Computed values

non-crystalline In–Ga–Zn oxide with [In]:[Ga]:[Zn] = 1:3:6, Zn atom (bonded to 5 O at 2.01 to 2.36 Å), quenched structure 5, no defects by DFT (r2SCAN) (remark: such values missed their lab check; a learned potential made the glass) -> C_Q(⁶⁷Zn) 16.5 MHz, EFG tensor asymmetry 0.28
reaction of Hf(N(CH3)2)4 with SiH(CH3)3 in the gas phase to give HfH(N(CH3)2)3 and Si(CH3)3(N(CH3)2) by transition-state theory with Eckart tunneling on r2SCAN-D4//ωB97X-D3(BJ) (remark: not checked against measurements) -> log₁₀ of the second-order rate constant (cm³ molecule⁻¹ s⁻¹) in the infinite-pressure limit at 100 °C -24.6, log₁₀ of the second-order rate constant (cm³ molecule⁻¹ s⁻¹) in the infinite-pressure limit at 200 °C -23.0, log₁₀ of the second-order rate constant (cm³ molecule⁻¹ s⁻¹) in the infinite-pressure limit at 300 °C -21.9, log₁₀ of the second-order rate constant (cm³ molecule⁻¹ s⁻¹) in the infinite-pressure limit at 400 °C -21.0
monoclinic tungsten trioxide (WO3) [P21/c], Re_{W} center by DD-RSH-CAM (remark: not converged with the cell's size; a lower state may be missing) -> zero-phonon line (ZPL) for hole capture at q = 0 2.88 eV, lattice relaxation energy for hole capture by the 0 charge state 1.01 eV, mean energy of the phonons coupled to hole capture by a centre of charge 0 100 meV, Huang–Rhys factor (lower bound) for hole capture in the 0 charge state 10.2, ΔE_b (classical, nonradiative hole capture, q = 0) 0.86 eV, luminescence band maximum for radiative capture of a hole by the defect with charge 0 1.86 eV
zinc-blende GaAs [F-43m], Pd on Ga's site, charge -1, spin 1, about C3v symmetry, nucleus: Ga with 4 As at 2.42 to 2.46 Å, 4.09 Å from the atom with the most spin, mean of 3 alike by PBEsol on HSE06 geometries (remark: the ground state is unsure; sensitive to the k-mesh; rough, as it's sensitive to the k-mesh; the isotropic part lacks core polarization) -> Fermi contact term for ⁶⁹Ga -10.4 MHz, anisotropic part (A∥ − a_iso)/2 of the ⁶⁹Ga hyperfine interaction 0.12 MHz
bixbyite indium oxide, La_{In} center, In(C2) site, q = +2, without phonon-carrier scattering, n_def = 1e20 cm⁻³ by HSE06 (partly with r2SCAN force constants) + T-matrix and Boltzmann transport (remark: the same calculation in r2SCAN missed its lab check on dopants that give free carriers; the defect's scattering is probably a little low) -> average phonon-defect scattering rate at 0.5 THz 0.37 ns⁻¹, average phonon-defect scattering rate at 1 THz 8.2 ns⁻¹, average phonon-defect scattering rate at 1.5 THz 75 ns⁻¹, average phonon-defect scattering rate at 2 THz 130 ns⁻¹, average phonon-defect scattering rate at 3 THz 130 ns⁻¹, average phonon-defect scattering rate at 4 THz 100 ns⁻¹
non-crystalline In–Ga–Zn oxide with [In]:[Ga]:[Zn] = 5:1:6, O atom (bonded to 1 In, 1 Ga and 2 Zn at 1.92 to 2.15 Å), quenched structure 6, no defects by HSE06 on r2SCAN geometries (remark: such values missed their lab check; a learned potential made the glass) -> ¹⁷O QCC (C_Q) -2.30 MHz
SiO2/GaN(1-100) interface, N atom (bonded to 4 Ga at 1.95 to 1.97 Å; 3.2 Å from the defect's centre; 3.4 Å into the GaN from the interface) at an N vacancy (charge +1; 4.4 Å into the GaN from the interface) in a stack by PBEsol ΔSCF on HSE06 geometries (remark: atoms' shifts narrowly missed their lab check; one small model of the interface) -> N 1s core-level shift relative to the mean binding energy inside defect-free GaN 0.49 eV, initial-state contribution to the N 1s core-level shift relative to the mean line position inside defect-free GaN 0.58 eV, screening contribution to the N 1s core-level shift, referenced to the average inside the GaN without the defect -0.09 eV
transition state of the gas-phase ligand exchange Ti(N(CH3)2)4 + SiH2Cl2 → TiH(N(CH3)2)3 + SiHCl2N(CH3)2, singlet PES, step 1/2 by ωB97X-D3(BJ) -> d(Ti–N) for the bond broken by the reaction 2.13 Å, Mayer bond order of the Ti–N bond broken in the reaction 0.50, d(Si–H) for the bond broken by the reaction 1.56 Å, Mayer bond order of the Si–H bond broken in the reaction 0.64, Ti–H distance (bond formed in the reaction) 1.99 Å, Mayer bond order of the Ti–H bond formed in the reaction 0.27
non-crystalline In–Ga–Zn oxide with [In]:[Ga]:[Zn] = 2:3:1, Ga atom (bonded to 5 O; 2.82 Å from the defect) at interstitial H (charge +1; as a hydroxyl; nearest metals Ga at 2.4 Å, Ga at 2.6 Å, In at 2.7 Å, Ga at 2.8 Å and Ga at 3.0 Å) by HSE06 on r2SCAN geometries (remark: such values missed their lab check; a learned potential made the glass) -> ⁷¹Ga quadrupolar coupling constant C_Q 11.0 MHz
Si [Fd-3m], Nb on Si's site at the 30° Shockley partial, Burgers vector 1/6⟨112⟩, line along ⟨110⟩, glide plane (111), core structure: glide set, with its core atoms paired along the line, one defect per 15.4 Å of line by DFT (r2SCAN) -> nearest-neighbor distance of Nb at the dislocation core, charge state 0 2.47 Å, Löwdin Q(Nb), core site, charge state 0 0.37 e, Hirshfeld magnetic moment of Nb at the dislocation core in charge state 0 0.41 μB, distance from the dislocation core center to the most stable site, q = 0 1.4 Å, excess Voronoi volume, in the undecorated dislocation core, of the lowest-energy site for defect charge 0 1.1 %
α-alumina, Mo_{i} center, charge +2, spin 1, about S6 symmetry, nucleus: Mo with 6 O at 2.07 Å and 2 Al at 2.30 Å, part of the defect and with the most spin by DD-PBE0 on HSE06 geometries (remark: not checked against measurements) -> ⁹⁵Mo nuclear quadrupole coupling constant 0.49 MHz
amorphous SiO2 surface with 4.1 OH nm⁻², etch step (*O)2Si(OH)2 + HF(g) + HF(g) → (*O)SiF(OH)2 + *OH + HF(g) (HF breaking the Si-O back bond, with a second HF as the proton's relay), Si site, starting Si-O bonds (Å): 1.60, 1.63, 1.64, 1.64, cell 1.45 nm² by transition-state theory on rev-vdW-DF2//r2SCAN+rVV10 (remark: r2SCAN+rVV10 missed its lab check on barriers; a higher saddle may lie on the way; one patch of a glass that a learned potential made; one site of one small amorphous model; the surface is metastable, as it has a lower form) -> common logarithm of the elementary-step rate constant in s⁻¹ at 25 °C, referenced to the adsorbed state -9.5, common logarithm of the elementary-step rate constant in s⁻¹ at 250 °C, referenced to the adsorbed state -0.6, common logarithm of the elementary-step rate constant in s⁻¹ at 600 °C, referenced to the adsorbed state 4.1